We ran ωB97M-V/SMD//B3LYP-D4 on TS2 for cleavage of the Ge–Sn bond of the GeSn model cluster GeF$_3$-SnH$_3$ by HF in water (3 further explicit waters, etchant at 1 mol/L, associative path; at this point: Ge-F forms and H transfer) and found that its Ge-Sn Wiberg bond order (bond to the leaving group) is 0.87, its intrinsic atomic orbital charge on the central Ge is 1.38 e, its intrinsic atomic orbital charge on the leaving Sn is 0.53 e and its Ge-F Wiberg bond order (forming bond) is 0.26. We ran ωB97M-V/SMD//B3LYP-D4 on the first-formed intermediate in the aqueous reaction of HF with the GeSn model cluster Ge(OH)$_3$-SnH$_3$ that cleaves the germanium–tin bond (3 further explicit waters, etchant at 1 mol/L, associative path; at this point: adduct) and found that its Ge-Sn Wiberg bond order (bond to the leaving group) is 0.88, its intrinsic atomic orbital charge on the central Ge is 1.28 e, its intrinsic atomic orbital charge on the leaving Sn is 0.55 e and its Ge-F Wiberg bond order (new bond) is 0.39. When the intermediate formed during F⁻-induced Ge–Sn scission of the GeSn model cluster GeH$_2$(OH)-SnH$_3$ in water (3 further explicit waters, etchant at 1 mol/L, direct path with no adduct; at this point: with the bond broken and a new group on the center) is calculated with ωB97M-V/SMD//B3LYP-D4, the Ge-Sn Wiberg bond order (bond to the leaving group) is 0.10, the intrinsic atomic orbital charge on the central Ge is 1.13 e, the intrinsic atomic orbital charge on the leaving Sn is 0.02 e and the Ge-F Wiberg bond order (new bond) is 0.48.